Calculated properties

| Crystal | Space group | System | Theory | Remark | Result |
|---|---|---|---|---|---|
| monoclinic ordered MgSi0.5Ge0.5N2 | No. 7 | +1.5% equibiaxial strain in (010), other strain components zero | MACE-MPA-0 (machine-learned potential) | - | energy difference ΔE with respect to the unstrained lattice 5.963 meV/atom; ⟨σ∥⟩ (tension positive) 5.370 GPa |
| Pd2GeSi | P21 | - | rev-vdW-DF2 | doubtful: it includes the strain energy of another functional's geometry | formation energy per atom -0.27 eV/atom |
| hcp Ag | - | - | SCC-DFTB (tight binding) | - | D(E) averaged from about 0.2 eV below to about 0.2 eV above EF 0.354 states/eV per atom; Fermi velocity averaged over the Fermi surface 10.75 10⁵ m/s; energy relative to fcc -1.26 meV/atom |
| cubic ScAs | No. 225 | using the HoAs cell parameters | PBEsol | - | D(E) averaged from about 0.2 eV below to about 0.2 eV above EF 0.139 states/eV per atom |
| Hf2Ta3N5 | R-3m | - | LAK | - | D(E) averaged from about 0.2 eV below to about 0.2 eV above EF 0.380 states/eV per atom |
| trigonal ordered Hf0.5Ti0.5S2 | No. 164 | +2% equibiaxial strain in (0001), other strain components zero | r2SCAN+D3(BJ) | - | computed direct gap Eg,dir 0.632 eV |
| ZrCoBi | F-43m | +1.5% biaxial strain in the (110) plane | PBE | - | energy difference ΔE with respect to the unstrained lattice 5.653 meV/atom; ⟨σ∥⟩ (tension positive) 3.025 GPa |
| monoclinic Ta2ZrN3 | No. 12 | - | MACE-MPA-0 (machine-learned potential) | - | formation energy per atom -1.21 eV/atom |
| HfNI | - | ultrathin sheet | LDA | - | VBM depth below vacuum 5.05 eV |
| rhombohedral Ti4C3 | No. 166 | - | PBEsol | - | mean atomic volume 12.3 Å^3/atom |
| triclinic In7As3PSb3 | No. 1 | - | PBE | - | mean atomic volume 31.9 Å^3/atom |
| In3Sn | Cmmm | - | PET-OMAD-S (machine-learned potential) | doubtful: it relaxed to a cell whose proportions differ from the given one's by over 8% | mean atomic volume 25.8 Å^3/atom |